Simulation summary

Q: What does PBEsol + harmonic transition-state theory on rescaled r²SCAN geometries and vibrations give for F migration by the interstitial mechanism in Mo3Al (Pm-3n) (under 1 bar each of HF and H2, as if the solution stayed dilute and no compound formed) (remark: not checked against measurements)?
A: The log10 permeability in atoms/(m·s) at 100 °C is -40.8, the log10 permeability in atoms/(m·s) at 400 °C is -14.8 and the log10 permeability in atoms/(m·s) at 800 °C is -2.6.

Task: estimate the RPBE + harmonic transition-state theory on rescaled r²SCAN geometries and vibrations result for H hopping between interstitial positions in Ir (No. 225) (over-barrier hopping only, P_H₂ = 1 bar, extrapolated from the dilute limit, compound precipitation ignored) (remark: the same calculation in r2SCAN missed its lab check on activation energies).
Answer: log10 permeability in atoms/(m·s) at 100 °C -0.8, log10 permeability in atoms/(m·s) at 400 °C 8.2 and log10 permeability in atoms/(m·s) at 800 °C 12.4

Task: estimate the RPBE + harmonic transition-state theory on rescaled r²SCAN geometries and vibrations result for Cl hopping between interstitial positions in Ni₃Al (No. 221) (exposed to Cl₂ at 1 bar, extrapolated from infinite dilution, ignoring compound formation) (remark: not checked against measurements; run without spin, though r2SCAN would give the crystal moments; the small cell strains the interstitial, raising its energy; the small cell strains the saddle, raising its energy).
Answer: log10 permeability in atoms/(m·s) at 100 °C -52.0, log10 permeability in atoms/(m·s) at 400 °C -21.0 and log10 permeability in atoms/(m·s) at 800 °C -6.6

Q: What does r²SCAN+rVV10 + harmonic transition-state theory on rescaled r²SCAN geometries and vibrations give for P hopping between interstitial positions in RuAl (No. 221) (PH₃/H₂ atmosphere at 1 bar per gas, treated as a dilute solid solution with no compound precipitation) (remark: not checked against measurements)?
A: The log10 permeability in atoms/(m·s) at 100 °C is -17.3, the log10 permeability in atoms/(m·s) at 400 °C is 0.6 and the log10 permeability in atoms/(m·s) at 800 °C is 9.1.

Task: estimate the RPBE + harmonic transition-state theory on rescaled r²SCAN geometries and vibrations result for S hopping between interstitial positions in TiAl (No. 123) (fastest direction: [001], at 1 bar H₂S and 1 bar H₂, dilute limit, compound formation neglected) (remark: not checked against measurements; run without spin, though r2SCAN would give the crystal moments).
Answer: log10 permeability in atoms/(m·s) at 100 °C -15.2, log10 permeability in atoms/(m·s) at 400 °C 0.6 and log10 permeability in atoms/(m·s) at 800 °C 8.0

Q: What does r²SCAN + harmonic transition-state theory give for O hopping between interstitial positions in Ni₃Si (No. 221) (exposed to O₂ at 1 bar, extrapolated from infinite dilution, ignoring compound formation) (remark: not checked against measurements)?
A: The log10 permeability in atoms/(m·s) at 100 °C is -8.4, the log10 permeability in atoms/(m·s) at 400 °C is 3.3 and the log10 permeability in atoms/(m·s) at 800 °C is 8.9.

Q: What does RPBE + harmonic transition-state theory on rescaled r²SCAN geometries and vibrations give for N hopping between interstitial positions in RhSi (No. 62) (fastest diffusion direction [010], 1 bar N₂, dilute limit assumed, compound formation neglected) (remark: not checked against measurements)?
A: The log10 permeability in atoms/(m·s) at 100 °C is -25.5, the log10 permeability in atoms/(m·s) at 400 °C is -6.3 and the log10 permeability in atoms/(m·s) at 800 °C is 2.7.

Task: estimate the r²SCAN + harmonic transition-state theory result for N migration by the interstitial mechanism in TaC (Fm-3m) (under 1 bar each of NH3 and H2, as if the solution stayed dilute and no compound formed) (remark: not checked against measurements).
Answer: log10 permeability in atoms/(m·s) at 100 °C -52.6, log10 permeability in atoms/(m·s) at 400 °C -18.6 and log10 permeability in atoms/(m·s) at 800 °C -2.6